formula; case; theory; remark; result
CO on Rh(100); supercell area of 1.16 nm²; rev-vdW-DF2; -; "work function for an areal density of 12.0 adsorbates per nm² 7.18 eV; average net Bader charge on each adsorbate at 12.0 nm^-2 -0.16 e; work function for an areal density of 13.8 adsorbates per nm² 7.34 eV; average net Bader charge on each adsorbate at 13.8 nm^-2 -0.15 e"
CN-covered Al/Cu-terminated θ-CuAl2(101) surface; supercell area of 1.41 nm²; rev-vdW-DF2; "the surface itself rearranges; lies above a mixture of thinner and denser layers in rev-vdW-DF2"; "work function for an areal density of 2.8 adsorbates per nm² 5.09 eV; average net Bader charge on each adsorbate at 2.8 nm^-2 -0.88 e"